Computed values

Cu2HgSe3 (R3m) by r²SCAN+rVV10 → enthalpy of formation -0.06 eV per atom
SrNb31N32 (Pm-3m) by r2SCAN → V/N 10.9 Å3/atom
Al2MoO6 (Pbcn) by r²SCAN+U → enthalpy of formation -2.69 eV per atom
Ba5O6Sr (C2/m) by G0W0 from r²SCAN → calculated difference between the direct and fundamental G0W0 band gaps without excitonic effects 0.00 eV